DFT results

Within AM05, a neutral V-on-As antisite in V3As2Se3 [P31m] (24-atom cell) (remark: doubtful) is found to have a density of states within about 0.4 eV of the Fermi level of 0.815 states/eV per atom, a spin polarisation near the Fermi level of -1.56 %, a net spin moment of the cell of 1.923 μB and a largest spin moment on one atom of 1.004 μB. Within DFT (PBE), a neutral Fe vacancy (next to 8 Fe) in Fe3Al [Fm-3m] (32-atom cell) is found to have a density of states within about 0.4 eV of the Fermi level of 0.883 states/eV per atom, a spin polarisation near the Fermi level of -38.76 %, a net spin moment of the cell of 46.92 μB and a largest spin moment on one atom of 2.464 μB. Within PBE+rVV10L, lanthanum dodecaboride [Fm-3m] is found to have a density of states within about 0.4 eV of the Fermi level of 0.087 states/eV per atom. A neutral Cd monovacancy (site 1 of 2) in ordered Cd$_{0.6}$Zn$_{0.4}$O [R-3m] (30 atoms/cell) was studied in r2SCAN meta-GGA, where its density of states within about 0.4 eV of the Fermi level equals 0.349 states/eV per atom.